First-principles data

Crystal & Space group & System & Functional & Remark & Theoretical band gap [eV] & observed \\
\hline
GeC & P3m1 & -4.5% biaxial strain in the (0001) plane & GFN1-xTB (tight binding) & - & 3.11 & - \\
InGa2P3 & P3m1 & +1.5% biaxial strain in the (0001) plane & WC & - & 0.81 & - \\
ordered Ge0.625Si0.375 & P3m1 & at 6 GPa & HSE06 & - & 0.76 & - \\
AlPS4 & P-42c & +0.8% biaxial strain in the (001) plane & HSE06 & - & 3.53 & - \\
ordered Zr0.8Hf0.2O2 & R-3m & +2% biaxial strain in the (0001) plane & HSEsol & - & 4.96 & - \\
4H-CdTe & P63mc & - & PBEsol & - & 0.66 & CdTe (F-43m): band gap 1.45 eV (298 K) \\
WMoGeSi3 & Amm2 & - & PBEsol & - & 0.00 & - \\
ordered Hf0.5Ti0.5Si & P2_1/m & +3.38% shear strain between [010] and [100] & r²SCAN & - & 0.00 & - \\
Hf3C2N & C2/m & - & PBE & - & 0.00 & - \\
BeO & P42/mnm & +1% biaxial strain in the (001) plane & GW (G0W0 from PBE) & - & 9.80 & unstrained BeO (P63mc): band gap 10.6 eV \\
CdBr2 & - & ultrathin sheet & HSE06@PBE & - & 4.30 & - \\
HfSn3S8 & R-3m & -1% uniaxial strain along [1-100] & PBEsol & doubtful: the k-points may have missed a band edge, or a crossing of bands & 0.59 & - \\
ZrPt2SeTe5 & P3m1 & - & PBE+D3(BJ) & - & 0.00 & - \\
Cd3ZnS2Se2 & I4/mmm & - & LAK & doubtful: so small a gap may close between the k-points & 0.04 & - \\
Cu3Al & P-3m1 & at 2 GPa & PBE+SOC & - & 0.00 & - \\
KTaO3 & Pm-3m & - & r²SCAN & - & 2.58 & band gap 3.5 eV (perovskite, approximate) \\